First-principles data

NbAs in I4₁md, #109, isolated 1.77 nm thick (001) slab, 12 atomic layers, unlike faces with the top one Nb-terminated, with 8.3 O atoms/nm² adsorbed in an ordered layer on the top face, 300 K, current along the less conductive in-plane <100> axis by RPBE on rescaled r2SCAN geometries (remark: not checked against measurements) → ballistic conductance per width 5.04 G₀/nm, ballistic conductance per cross-sectional area 0.219 ×10¹⁵ S/m², ratio to the bulk's ballistic conductance per area 4.10, ratio to the bulk's conductivity (at the same constant relaxation time) 3.54, ratio to the clean film's ballistic conductance (along the same crystal direction) 0.849